Simulation summary

formula, symmetry, case, functional, result
Au2In, Cmc2_1, "Cd substituting for In (Cd(In)), 1 in 12", r²SCAN, DOS within ~0.4 eV of E_F 0.288 states/eV per atom
V2TaMoS8, Pmm2, -, r2SCAN+rVV10, DOS within ~0.4 eV of E_F 0.321 states/eV per atom; spin polarization near E_F -8.98 %; highest spin magnetic moment among all atomic sites 0.996 Bohr magnetons
PdCuAl2, P4/mmm, -, r²SCAN, DOS within ~0.4 eV of E_F 0.195 states/eV per atom
Sn2Cr3Se8, C2/m, "neutral vacant Cr site (Vac(Cr)) (site 1 of 2), 26-atom cell", LDA, DOS within ~0.4 eV of E_F 0.571 states/eV per atom; spin polarization near E_F 50.13 %; total spin moment per cell 13.1 Bohr magnetons; highest spin magnetic moment among all atomic sites 2.899 Bohr magnetons
La9ScSn2, P4/mmm, "neutral La vacancy (site 1 of 4), 24-atom cell", HSE06, DOS within ~0.4 eV of E_F 0.921 states/eV per atom
NbW4S8Se2, Cm, "neutral S vacancy (site 1 of 8), 30-atom cell", GFN1-xTB (tight binding), DOS within ~0.4 eV of E_F 0.431 states/eV per atom
Nb3Mo3PtAl, R3, -, r2SCAN+SOC, DOS within ~0.4 eV of E_F 1.000 states/eV per atom
YPd2Al, P6_3/mmc, "neutral Y-on-Al antisite defect (Y(Al)), 32-atom cell", HSE12s, DOS within ~0.4 eV of E_F 0.473 states/eV per atom
Ir3Rh, P6_3/mmc, -, WC, DOS within ~0.4 eV of E_F 1.172 states/eV per atom
PbSnS2, P3m1, "neutral vacant S site (Vac(S)) (next to 3 Pb), 36-atom cell", rVV10, DOS within ~0.4 eV of E_F 0.130 states/eV per atom
tetragonal Heusler FeRh2Sn, -, -, PBEsol, DOS within ~0.4 eV of E_F 0.832 states/eV per atom; spin polarization near E_F -59.84 %; highest spin magnetic moment among all atomic sites 3.106 Bohr magnetons
WPd12, Im-3, -, HSE06, DOS within ~0.4 eV of E_F 0.705 states/eV per atom
Ti8CN4, P-4m2, "Hf substituting for Ti (Hf(Ti)) (site 4 of 4), 1 in 16", HSE06, DOS within ~0.4 eV of E_F 0.354 states/eV per atom
Hf4SeS, P-6m2, "Ti substituting for Hf (Ti(Hf)) (3-fold site), 1 in 16", LDA, DOS within ~0.4 eV of E_F 0.512 states/eV per atom
Co4PdSe8, I-4m2, "Zn substituting for Co (Zn(Co)), 1 in 8", PBEsol, DOS within ~0.4 eV of E_F 0.606 states/eV per atom
TiNbCAs, P-3m1, "N substituting for C (N(C)) (next to 6 Nb), 1 in 8", r2SCAN+SOC, DOS within ~0.4 eV of E_F 0.290 states/eV per atom